DFT results

r2SCAN with semicore states gives a Zn atom (bonded to 4 O at 1.87 to 2.09 Å) in amorphous InGaZnO4 (cooled at 3 K/ps) (defect-free, quenched sample 8) (remark: such values missed their lab check; a learned potential made the glass) a ⁶⁷Zn NQCC (C_Q) of 23.6 MHz.